formula & method & nearest surface Mo distance from adsorbate C [Å] & nearest surface Mo distance from adsorbate N [Å] & C–H bond length in the adsorbate [Å] & adsorbate C–C bond length [Å] & C–N bond length in the adsorbate [Å] \\
\hline
CH3CN adsorbed on Mo(110) & rev-vdW-DF2 & 2.21 & 2.03 & 1.10 & 1.51 & 1.37 \\